compound; symmetry; system; functional; formation energy [eV]
ordered AuCl0.5Br0.5; I4_1md; neutral Au antisite on the Cl site (AuCl), under -2.4% of biaxial strain in the (001) plane, 32-atom cell, from the pure elements; DFT-PBE; 1.7